DFT results

formula; symmetry; functional; remark; computed direct band gap [eV]
copper aluminum oxide; I-42d, No. 122; HISS; doubtful; 2.683